{"compound": "In5PAs4", "space_group": "R3m", "system": "(11-20) surface, 8.6 Å film", "method": "r²SCAN", "ionization potential [eV]": 5.20}
{"compound": "ordered W0.5Mo0.5O3", "space_group": "Amm2, no. 38", "system": "nanosheet, 1 ML", "method": "LDA", "remark": "doubtful", "ionization potential [eV]": 8.33}
{"compound": "CaCd2As2", "space_group": "P-3m1", "system": "(11-20) surface, 6.7 Å film", "method": "PBE", "ionization potential [eV]": 4.40}
{"compound": "Pb6S5Se", "space_group": "C2/m, no. 12", "system": "(100) surface, 12.6 Å thick layer", "method": "PBE", "ionization potential [eV]": 4.36}
{"compound": "Sc6Se3TeS5", "system": "nanosheet", "method": "PBE", "remark": "doubtful", "ionization potential [eV]": 6.29}
{"compound": "WMoS2Te2", "space_group": "Cm, no. 8", "system": "nanosheet, 2 layers thick", "method": "r2SCAN+D3(BJ)", "ionization potential [eV]": 5.09}
{"compound": "zinc blende AlP", "system": "(110) surface, 13.5 Å thick layer", "method": "SCAN", "ionization potential [eV]": 5.98}
{"compound": "FeAlF5", "space_group": "Immm", "system": "(100) surface, 9.0 Å film", "method": "PBE", "ionization potential [eV]": 4.54}